BaSn4Te5 (I4/m, tetragonal)
functional: r2SCAN+rVV10
net magnetic moment: 0.00 μB/atom

TaWTe4 (Pmn21, orthorhombic)
functional: rev-vdW-DF2
net magnetic moment: 0.00 μB/atom

LiCuO (Cmme, orthorhombic)
functional: DFT-HSE06
net magnetic moment: 0.00 μB/atom

K4AlGe (P4/nmm, tetragonal)
functional: DFT-r2SCAN
net magnetic moment: 0.00 μB/atom